DFT results

We ran WC on CsLiFeS2 in Cmme (spins 120° spiral) and found that its net magnetic moment μ is 0.00 μB per atom.
When TaCoNiGa in P-42m is calculated with HSE12s, the net magnetic moment μ is 0.47 μB per atom.